Calculated properties

We ran r2SCAN+rVV10 on MoGa2 (space group Fddd) and found that its computed energy gap is 0.0 eV.